amorphous In-Zn oxide (In:Zn = 5:1), O atom (bonded to 3 In; 2.72 Å from the defect) at an O vacancy (charge 0; the missing O was bonded to 3 In and 1 Zn; nearest metals In at 2.1 Å, Zn at 2.1 Å, In at 2.1 Å, In at 2.4 Å and In at 3.8 Å)
functional: LAK on r²SCAN geometries
remark: such values missed their lab check; a learned potential made the glass; it may ionize in a larger cell; the sign means little, as η is near 1
quadrupole coupling C_Q of ¹⁷O: 1.36 MHz

amorphous In-Ga-Zn oxide (In:Ga:Zn = 1:4:1), O atom (bonded to 3 Ga and 1 Zn at 1.89 to 2.26 Å), defect-free, quenched sample 8
functional: LAK on r²SCAN geometries
remark: such values missed their lab check; a learned potential made the glass; the sign means little, as η is near 1
quadrupole coupling C_Q of ¹⁷O: 2.61 MHz

non-crystalline In-Zn oxide of metal composition In:Zn = 1:1, O atom (bonded to 1 In and 3 Zn; 3.92 Å from the defect) at an O vacancy holding two H (charge +2; as one H on metal and a hydroxyl; the missing O was bonded to 3 In and 1 Zn; nearest metals Zn at 1.8 Å, In at 2.2 Å, In at 2.3 Å, In at 2.8 Å and In at 3.0 Å)
functional: HSE06 on r²SCAN geometries
remark: such values missed their lab check; a learned potential made the glass
quadrupole coupling C_Q of ¹⁷O: -3.03 MHz

non-crystalline In-Ga oxide of metal composition In:Ga = 1:2, O atom (bonded to 3 In and 1 Ga; 3.85 Å from the defect) at an O vacancy (charge 0; the missing O was bonded to 2 In and 1 Ga; nearest metals Ga at 1.4 Å, In at 2.1 Å, In at 2.5 Å, Ga at 2.9 Å and Ga at 3.3 Å)
functional: LAK on r²SCAN geometries
remark: such values missed their lab check; a learned potential made the glass
quadrupole coupling C_Q of ¹⁷O: 1.46 MHz

amorphous indium gallium zinc oxide with an atomic ratio of In:Ga:Zn = 2:1:2, O atom (bonded to 2 In and 1 Zn at 1.98 to 2.12 Å), defect-free, quenched sample 7
functional: LAK on r²SCAN geometries
remark: such values missed their lab check; a learned potential made the glass
quadrupole coupling C_Q of ¹⁷O: 3.20 MHz

non-crystalline In-Zn oxide of metal composition In:Zn = 2:1, O atom (bonded to 2 In and 2 Zn; 3.43 Å from the defect) at interstitial H (charge -1; as a hydroxyl; nearest metals Zn at 2.4 Å, In at 2.5 Å, Zn at 2.8 Å, Zn at 2.8 Å and Zn at 2.9 Å)
functional: HSE06 on r²SCAN geometries
remark: such values missed their lab check; a learned potential made the glass; it may ionize in a larger cell; metals trap two of the electrons, and in HSE06 such forms are almost never as stable as charge +1; includes a lasting rearrangement of the glass; the sign means little, as η is near 1
quadrupole coupling C_Q of ¹⁷O: 2.93 MHz

non-crystalline In-Zn oxide of metal composition In:Zn = 1:5, O atom (bonded to 4 Zn; 3.39 Å from the defect) at an O vacancy (charge 0; the missing O was bonded to 1 In and 3 Zn; nearest metals Zn at 1.7 Å, In at 1.8 Å, Zn at 2.1 Å, Zn at 2.2 Å and Zn at 3.2 Å)
functional: DFT-r2SCAN
remark: such values missed their lab check; a learned potential made the glass; includes a lasting rearrangement of the glass
quadrupole coupling C_Q of ¹⁷O: 0.98 MHz
field-gradient asymmetry η: 0.21

a-In2O3, O atom (bonded to 4 In; 3.41 Å from the defect) at an O vacancy holding two H (charge 0; as two H on metals; the missing O was bonded to 3 In; nearest metals In at 2.2 Å, In at 2.3 Å, In at 2.4 Å, In at 3.2 Å and In at 3.2 Å)
functional: HSE06 on r²SCAN geometries
remark: such values missed their lab check; a learned potential made the glass
quadrupole coupling C_Q of ¹⁷O: -3.18 MHz